Computed values

Calculations on VMoCr14 [Cmmm] with r2SCAN yield a free-carrier plasma frequency of 3.46 eV, a √⟨v_F²⟩ of 5.62 ×10⁵ m/s, a λ × ρ0 of 24.1 ×10⁻¹⁶ Ω m², an ωp,min of 3.22 eV, a ħω_p (max) of 3.69 eV and a resistivity × MFP along the best axis of 20.5 ×10⁻¹⁶ Ω m².